[ωB97X-D3(BJ)] transition state for gas-phase ligand exchange between GeH3Cl and BH3 to give GeH4 and BH2Cl, singlet PES: r_B–Cl (forming bond) = 1.97 Å, Mayer bond index for the forming B-Cl bond = 0.76